Crystal & Symmetry & System & Functional & Remark & Result \\
\hline
wurtzite GaN & P63mc & In on Ga's site next to a vacancy of Ga, charge -2, spin 1/2, about Cs symmetry, nucleus: N with 4 Ga at 1.94 to 1.97 Å, 2.96 Å from the atom with the most spin, mean of 2 alike & r2SCAN on HSE06 geometries & in a test radical the isotropic part was over 25% off the all-electron value & ¹⁴N isotropic hyperfine coupling constant 5.64 MHz; nitrogen-14 anisotropic hyperfine parameter (A∥ − a)/2 2.38 MHz \\
beta-Si3N4 & P63/m & Ag on Si's site, charge 0, spin 3/2, about Cs symmetry, nucleus: N with 2 Si at 1.67 to 1.68 Å and 1 Ag at 2.01 Å, 3.35 Å from the atom with the most spin, mean of 2 alike & r2SCAN on HSE06 geometries & in a test radical the isotropic part was over 25% off the all-electron value & ¹⁴N isotropic hyperfine coupling constant 8.73 MHz; nitrogen-14 anisotropic hyperfine parameter (A∥ − a)/2 3.24 MHz \\
w-AlN & - & V_N-Si_Al pair, charge +1, spin 1/2, about Cs symmetry, nucleus: N with 4 Al at 1.88 to 1.90 Å, 4.88 Å from the atom with the most spin, mean of 2 alike & r2SCAN on HSE06 geometries & in a test radical the isotropic part was over 25% off the all-electron value & ¹⁴N isotropic hyperfine coupling constant 15.2 MHz; nitrogen-14 anisotropic hyperfine parameter (A∥ − a)/2 2.01 MHz \\
h-BN & P63/mmc & N on B's site, at the measured lattice, charge +1, spin 1/2, about D3h symmetry, nucleus: N with 3 N at 1.38 Å, part of the defect and with the most spin & HSE06 & - & ¹⁴N isotropic hyperfine coupling constant 38.7 MHz; nitrogen-14 anisotropic hyperfine parameter (A∥ − a)/2 32.6 MHz; ¹⁴N NQCC -5.89 MHz; EFG asymmetry (Vxx − Vyy)/Vzz 0.00; ∫(ρ↑ − ρ↓) dV over the atom's Voronoi cell 0.470 electrons; l = 0 projected spin population in the atom's PAW sphere 0.020 electrons \\
rutile GeO2 & #136 & N_O-N_O pair, charge +1, spin 1/2, about C1 symmetry, nucleus: N with 1 N at 1.44 Å and 3 Ge at 1.92 to 2.08 Å, part of the defect, 1.44 Å from the atom with the most spin & HSE06 & this charge is never the stable one & ¹⁴N isotropic hyperfine coupling constant -1.27 MHz; nitrogen-14 anisotropic hyperfine parameter (A∥ − a)/2 6.60 MHz; ¹⁴N NQCC 4.50 MHz; EFG asymmetry (Vxx − Vyy)/Vzz 0.60; ∫(ρ↑ − ρ↓) dV over the atom's Voronoi cell 0.105 electrons; l = 0 projected spin population in the atom's PAW sphere 0.001 electrons \\
sinoite (Si2N2O) & - & Mn_Si center, charge +1, spin 1, about C1 symmetry, nucleus: N with 1 Mn at 1.76 Å and 2 Si at 1.76 Å, 1.76 Å from the atom with the most spin, the lower in isotropic coupling's size of 2 such & PBEsol on HSE06 geometries & - & ¹⁴N isotropic hyperfine coupling constant -2.10 MHz; nitrogen-14 anisotropic hyperfine parameter (A∥ − a)/2 -1.91 MHz; ∫(ρ↑ − ρ↓) dV over the atom's Voronoi cell 0.099 electrons \\
HfSiO4 & I41/amd & B on Si's site next to N on O's site, charge -1, spin 1/2, about Cs symmetry, nucleus: N with 1 B at 1.55 Å and 2 Hf at 2.18 to 2.24 Å, part of the defect and with the most spin & HSE06 & - & ¹⁴N isotropic hyperfine coupling constant 24.2 MHz; nitrogen-14 anisotropic hyperfine parameter (A∥ − a)/2 38.8 MHz; ¹⁴N NQCC 5.89 MHz; EFG asymmetry (Vxx − Vyy)/Vzz 0.32; ∫(ρ↑ − ρ↓) dV over the atom's Voronoi cell 0.873 electrons; l = 0 projected spin population in the atom's PAW sphere 0.019 electrons \\
cubic Y2O3 & - & Si_Y-N_O pair, charge -1, spin 1/2, on the Y site with 6 O at a mean 2.28 Å, about C1 symmetry, nucleus: N with 1 Si at 1.74 Å and 3 Y at 2.41 to 2.47 Å, part of the defect, 4.38 Å from the atom with the most spin & HSE06 & this charge is never the stable one & ¹⁴N isotropic hyperfine coupling constant 0.97 MHz; nitrogen-14 anisotropic hyperfine parameter (A∥ − a)/2 0.09 MHz; ¹⁴N NQCC 1.33 MHz; EFG asymmetry (Vxx − Vyy)/Vzz 0.27; ∫(ρ↑ − ρ↓) dV over the atom's Voronoi cell 0.001 electrons; Np↑ − Np↓ in the atom's PAW sphere 0.001 electrons \\
monoclinic ZrO2 & #14 & N_O-La_Zr pair, charge +3, spin 1/2, on the O site with 3 Zr at a mean 2.09 Å, about C1 symmetry, nucleus: N with 2 O at 1.34 to 1.36 Å, 2 Zr at 2.54 to 2.58 Å and 1 La at 3.00 Å, part of the defect and with the most spin & PBEsol on HSE06 geometries & - & ¹⁴N isotropic hyperfine coupling constant 24.5 MHz; nitrogen-14 anisotropic hyperfine parameter (A∥ − a)/2 35.7 MHz; ¹⁴N NQCC 4.75 MHz; ∫(ρ↑ − ρ↓) dV over the atom's Voronoi cell 0.589 electrons \\